Calculated properties

| Formula | Symmetry | Method | Volumetric mass density [g/cm3] | Decomposition energy (negative if stable) [meV/atom] | Cohesive energy [eV atom⁻¹] |
|---|---|---|---|---|---|
| Y2CrZrO6 | P21/c | DFT-r2SCAN | 5.60 | 165 | 6.79 |